First-principles data

HSE06 run on wurtzite ZnO (P63mc), interstitial C, charge +1, 1 unpaired electron (remark: from a small supercell, whose images affect the defect strongly) finished: nearest-neighbor C–O distance = 1.20 angstrom, C–Zn distance to the 2 nearest Zn neighbors = 2.06 angstrom